At the transition-state theory on r2SCAN+rVV10 level, the reaction SiH2* → SiH* + H* (decomposition of an adsorbed fragment; the group's H moves to a surface Si atom that is bonded to its site) bridging neighbouring atoms of two dimers in one row (Si and Si) on otherwise clean Si(001)-2×1 with its in-plane lattice constant strained by +1.5% (periodic surface cell, 2.44 nm²) (remark: this method missed its lab check on barriers; a bare dimer is flat rather than buckled in some state; a state with two lone dangling bonds may have a lower, spin-polarized form; on this stretched face a flat dimer may be lower) shows a lg(k/s⁻¹) at 400 °C of 6.5, a lg(k/s⁻¹) at 600 °C of 8.1, a lg(k/s⁻¹) at 800 °C of 9.1 and a lg(k/s⁻¹) at 1000 °C of 9.7.
At the BEEF-vdW on rescaled rev-vdW-DF2 geometries level, substitutional Pd at a site 4.4 Å below the Mo(110) surface (remark: the same calculation in rev-vdW-DF2 missed its lab check on pure metals) shows a reaction energy ΔE for host + Pd(s) → Pd-substituted host + Mo(s) of 0.93 eV.